PET-OMAD-S (machine-learned potential) gives quartz (silica) (space group P3₁21) (under biaxial strain of +1.2% in the (0001) plane) a strain energy per atom of 0.960 meV per atom and an average in-plane stress (tensile positive) of 0.970 GPa.
PET-MAD-S 1.6 (machine-learned potential) predicts that hcp lanthanum (under biaxial strain of -1.5% in the (101̄0) plane) has a strain energy per atom of 2.867 meV per atom and an average in-plane stress (tensile positive) of -0.756 GPa.